rev-vdW-DF2 gives the band of the Hf-Cl stretch of Cl bonded to Hf (mixed with the Hf-O stretch of OH bonded to Hf and Si; the lower in wavenumber of 2 such; one mode per cell) at the reacting site after the step O-HfCl3* + MeOH → O-HfCl2(OMe)* + HCl (earlier: HfCl4 binds at O-H and loses Cl as HCl) on Q³ α-cristobalite SiO2(101) surface (4.9 SiOH nm⁻²) (simulation cell of 1.6 nm²) (remark: not checked against measurements; the product may have lower forms; less sure, as it couples to atoms that were held) an infrared intensity per cell for polarization perpendicular to the surface of 5.0 km/mol.
PBEsol gives the band of the rock of NH2 bonded to two Si (one mode per cell) at the reacting site before the step N-MoF5* + N2H4 → N-MoF4(NHNH2)* + HF (earlier: MoF6 binds at N-H and loses F as HF; one surface proton had also moved) on β-Si3N4(0001) with NH2 and NH coverages of 6.0 and 6.0 nm⁻² (simulation cell of 1.5 nm²) (remark: not checked against measurements) an infrared intensity per cell for polarization perpendicular to the surface of 4.6 km/mol.
PBEsol gives the band of the Hf-O stretch of OH bonded to two Hf (mixed with the bend of OH bonded to two Hf; the higher in wavenumber of 2 such; one mode per cell) at the reacting site before the step O-HfCl3* + H2O → O-HfCl2(OH)* + HCl (earlier: HfCl4 binds at O-H and loses Cl as HCl) on hydroxylated m-HfO2(-111) surface (OH coverage: 2.3 nm⁻² terminal, 2.3 nm⁻² bridging) (simulation cell of 1.3 nm²) (remark: not checked against measurements; less sure, as it couples to atoms that were held) an infrared intensity per cell for polarization perpendicular to the surface of 0.4 km/mol.
rev-vdW-DF2 predicts that the band of the bend of SiH bonded to Ge and two Si (2 modes per cell) at the reacting site after the step AsH3(g) → AsH2* + H* (at two bonded surface atoms (bare Ge and bare Ge)) on otherwise H-passivated (110) surface of Si (simulation cell of 1.3 nm²) (remark: not checked against measurements; the product may have lower forms) has an infrared intensity per cell for polarization perpendicular to the surface of 1.5 km/mol.
PBEsol predicts that the band of the Zn-S stretch of SH bonded to Hf and Zn (mixed with the antisymmetric Hf-Cl stretch of Cl bonded to Hf; 2 modes per cell) at the reacting site after the step S-H* + HfCl4 → S-HfCl3* + HCl on zinc-blende ZnS(110), with one H2S for each top Zn, a third of them split into SH and H (1.2 nm² cell) (remark: not checked against measurements; the product may have lower forms) has an infrared intensity per cell for polarization perpendicular to the surface of 16 km/mol.
PBEsol gives the band of the antisymmetric C-H stretch of CH3 bonded to Si (6 modes per cell) at the reacting site after the step O-H* + SiMe3(NMe2) → O-SiMe3* + HNMe2 on dimerized Ge(100)-(2×1) slab with one Ge–OH and one Ge–H bond per dimer (all Ge–OH on the same side of the row) (simulation cell of 1.3 nm²) (remark: not checked against measurements; the product may have lower forms) an infrared intensity per cell for polarization perpendicular to the surface of 8.8 km/mol.
PBEsol predicts that the band of the rock of CH3 bonded to Si (4 modes per cell) at the reacting site after the step O-H* + SiMe2(NMe2)2 → O-SiMe2(NMe2)* + HNMe2 on hydroxylated (0001) surface of α-Al2O3 at a bridging OH coverage of 15.3 nm⁻² (simulation cell of 1.4 nm²) (remark: not checked against measurements; the product may have lower forms) has an infrared intensity per cell for polarization perpendicular to the surface of 17 km/mol.
r2SCAN+rVV10 gives the band of the symmetric La-O stretch of OH bonded to Hf and two La (mixed with the antisymmetric La-O stretch of O bonded to Hf and three La; skeletal bend at Hf bonded to two Cl and four O; one mode per cell) at the reacting site after the step O-HfCl3* + H2O → O-HfCl2(OH)* + HCl (earlier: HfCl4 binds at O-H and loses Cl as HCl) on hydroxylated hexagonal La2O3(0001) at a coverage of 10.0 OH per nm² (simulation cell of 1.2 nm²) (remark: not checked against measurements; one of several forms of this termination; the product may have lower forms; less sure, as it couples to atoms that were held) an infrared intensity per cell for polarization perpendicular to the surface of 15 km/mol.
r2SCAN+rVV10 gives the band of the Ru-O stretch of O bonded to Mo and Ru (mixed with the Mo-Cl stretch of Cl bonded to Mo; the higher in wavenumber of 2 such; one mode per cell) at the reacting site before the step MoO2Cl* → MoO2* + Cl* (earlier: MoO2Cl2 dissociates at its bond to Cl) on bare ruthenium (0001) substrate (simulation cell of 1.0 nm²) (remark: not checked against measurements) an infrared intensity per cell for polarization perpendicular to the surface of 23 km/mol.
PBEsol gives the band of the N-H stretch of hydrogen-bonded NH bonded to three Al (one mode per cell) at the reacting site after the step O-H* + HfCl4 → O-HfCl3* + HCl on AlN(10-10) passivated with one OH group on every outermost Al and one H atom on every outermost N (simulation cell of 0.9 nm²) (remark: not checked against measurements; the product may have lower forms) an infrared intensity per cell for polarization perpendicular to the surface of 31 km/mol.
rev-vdW-DF2 gives the band of the symmetric Co-O stretch of O bonded to three Co (one mode per cell) at the reacting site after the step MoO2Cl2 → MoOCl2* + O* on bare cobalt (0001) substrate (simulation cell of 0.8 nm²) (remark: not checked against measurements; the product may have lower forms) an infrared intensity per cell for polarization perpendicular to the surface of 2.3 km/mol.
rev-vdW-DF2 gives the band of the rock of CH3 bonded to Si (the higher in wavenumber of 2 such; one mode per cell) at the reacting site after the step SiMe3* → SiMe2* + Me* (earlier: SiMe3(NMe2) dissociates at its bond to NMe2) on bare aluminum (111) substrate (simulation cell of 1.1 nm²) (remark: not checked against measurements; the product may have lower forms) an infrared intensity per cell for polarization perpendicular to the surface of 10 km/mol.